Simulation summary

formula	system	method	remark	initial-state Zn 1s binding energy relative to the average for zinc in the defect-free film [eV]	initial-state Zn 1s core-level shift (CLS) from the same atom's binding energy in the pristine structure [eV]
In-Zn-O in the amorphous phase (In:Zn at. ratio 1:2)	Zn atom (bonded to 3 O; to 4 O without the defect; 2.21 Å from the defect) at an O vacancy holding two H (charge +2; as one H on metal and a hydroxyl; the missing O was bonded to 1 In and 3 Zn; nearest metals Zn at 1.9 Å, Zn at 2.0 Å, In at 2.2 Å, Zn at 2.2 Å and Zn at 2.8 Å)	DFT-r2SCAN	not checked against measurements; a learned potential made the glass; without the cell's charged background, about 0.2 eV higher per unit of positive charge; with the core hole its sign may differ	0.87	0.38